Computed values

SiTe₂ (I4̄2d), -1.6% uniaxial strain along [001]
functional: WC
calculated E_g (direct): 1.378 eV